hydroxylated α-cristobalite SiO2(101) (single silanols, 4.9 OH/nm²), O atom (in a molecule with no bond to the surface; bonded to H and C; accepting an H bond from O, donating an H bond to O) of intact adsorbed hexafluoroacetylacetone (enol), surface coverage 0.61 nm⁻²
functional: r2SCAN ΔSCF on r2SCAN+rVV10 geometries
remark: its lab check passed, but had no case like this
BE(O 1s) relative to E_vac of the surface prior to adsorption (single-line experimental calibration): 540.51 eV
O 1s core-level shift with respect to the substrate line: 2.54 eV
initial-state contribution to the O 1s core-level shift relative to the substrate peak: 2.56 eV
screening component of the substrate-referenced oxygen 1s binding-energy shift: -0.02 eV